{"compound": "Al4 Ir2 Ti1", "space_group": "R-3m, rhombohedral", "system": "keeping the Ir2CuAl4 lattice", "method": "PBEsol+DMFT", "calculated bandgap [eV]": 0.0}
{"compound": "Ba1 Cu2 Te2", "space_group": "I4/mmm, tetragonal", "method": "DFT-HSE06", "calculated bandgap [eV]": 0.8}
{"compound": "C2 Mg1", "space_group": "P42/mnm, tetragonal", "method": "DFT-HSE06", "calculated bandgap [eV]": 3.7}
{"compound": "Mg2ZnCd2O5", "space_group": "Imm2", "method": "MS-PBEl", "calculated bandgap [eV]": 0.9}
{"compound": "half-Heusler TiNiSn", "method": "GW (G0W0 from PBE)", "calculated bandgap [eV]": 0.7}
{"compound": "In2 Na1 Sb1 Te2", "space_group": "I-4m2, tetragonal", "method": "DFT-PBEsol", "calculated bandgap [eV]": 0.2}
{"compound": "Al2 Ga1 In3 Sb6", "space_group": "P-4m2, tetragonal", "method": "DFT-HSE06", "calculated bandgap [eV]": 0.9}
{"compound": "Al1 Te1", "space_group": "R-3m, rhombohedral", "method": "HSE06+D3(BJ)", "calculated bandgap [eV]": 1.6}
{"compound": "Al2 B3 N3 P2", "space_group": "R3m, rhombohedral", "method": "TASK", "calculated bandgap [eV]": 0.0}
{"compound": "Al3 Cu1", "space_group": "P4/nmm, tetragonal", "method": "DFT-HSE06", "calculated bandgap [eV]": 0.0}
{"compound": "C2 Hf3 O1", "space_group": "P-3m1, trigonal", "method": "HSE12s+SOC", "calculated bandgap [eV]": 0.0}
{"compound": "Ag2 Cu1 Zn1", "space_group": "C2/m, monoclinic", "method": "LDA (VWN)", "calculated bandgap [eV]": 0.0}
{"compound": "Sn7Se2Te5", "space_group": "C2/m", "system": "+3% shear strain between [100] and [010]", "method": "DFT (LDA)", "calculated bandgap [eV]": 0.0}
{"compound": "ZnMoO4", "space_group": "I41/a", "system": "at 4 GPa", "lab value": "ZnMoO4 (wolframite, P2/c) at ambient pressure: band gap = 3.22 eV", "method": "DFT-HSE06", "calculated bandgap [eV]": 3.2}
{"compound": "Al1 N3 Sc2", "space_group": "C2/m, monoclinic", "method": "DD-r²SCANH", "calculated bandgap [eV]": 1.5}
{"compound": "CaAu2Ge2", "space_group": "I4/mmm", "system": "on the lattice of CaPd2Ge2", "method": "r²SCAN-L", "calculated bandgap [eV]": 0.0}
{"compound": "O3 Pb2 Zn1", "space_group": "Immm, orthorhombic", "method": "DFT-r2SCAN", "calculated bandgap [eV]": 1.0}
{"compound": "Pd2Cu3In3", "space_group": "P-62m", "method": "PBEsol+SOC", "calculated bandgap [eV]": 0.0}
{"compound": "Ag1 S1 Sc1 Se1", "space_group": "Cm, monoclinic", "system": "(010) plane strained biaxially by -3%", "method": "DFT-HSE06", "calculated bandgap [eV]": 1.6}
{"compound": "Co1 Ni3", "space_group": "P4/mmm, tetragonal", "method": "DFT-r2SCAN", "calculated bandgap [eV]": 0.0}
{"compound": "ordered AgGaS0.5Se1.5", "space_group": "R3m, rhombohedral", "system": "keeping the In2Ga2SSe3 lattice", "method": "r²SCAN+D3(BJ)", "calculated bandgap [eV]": 0.0}
{"compound": "MoNi5", "space_group": "Cmmm", "method": "HSEsol", "calculated bandgap [eV]": 0.0}
{"compound": "C15 NbCo2", "system": "uniaxial [111] strain of +2%", "lab value": "unstrained NbCo2 (MgCu2 type, Fd-3m): band gap = 0 eV (a metal, no gap)", "method": "DFT-HSE06", "calculated bandgap [eV]": 0.0}
{"compound": "Be1 O1", "space_group": "P42/mnm, tetragonal", "system": "(110) plane strained biaxially by +1.5%", "lab value": "unstrained Be1 O1 (adamantine): band gap = 10.5 eV (300 K)", "method": "r²SCAN0", "calculated bandgap [eV]": 10.1}
{"compound": "B2 Ga1 In1 N5 Sc1", "space_group": "Cm, monoclinic", "method": "GW (G0W0 from r²SCAN)", "calculated bandgap [eV]": 2.6}
{"compound": "B1 Hf5 N4", "space_group": "I4/m, tetragonal", "system": "under an applied pressure of 6 GPa", "method": "HSEsol", "calculated bandgap [eV]": 0.0}
{"compound": "InClBr2", "space_group": "P1", "method": "DD-RSH-CAM+SOC", "calculated bandgap [eV]": 5.2}
{"compound": "Mo2 S5 Te1 W1", "space_group": "P3m1, trigonal", "system": "biaxially strained by +1% in the (0001) plane, cell otherwise fixed", "method": "rVV10", "calculated bandgap [eV]": 0.0}
{"compound": "Ga2 Mg1 O6 Zn2", "space_group": "R3m, rhombohedral", "method": "DFT-HSE06", "calculated bandgap [eV]": 3.3}
{"compound": "In1 Pt1 Rh1 Sc1", "space_group": "F-43m, cubic", "method": "HSE12", "calculated bandgap [eV]": 0.0}
{"compound": "Na1 Pt2 Te3", "space_group": "R-3m, rhombohedral", "method": "DFT-HSE06", "calculated bandgap [eV]": 0.8}
{"compound": "ordered Ga0.5Al0.5As0.5Sb0.5", "space_group": "Pmc21, orthorhombic", "method": "DFT-HSE06", "calculated bandgap [eV]": 0.9}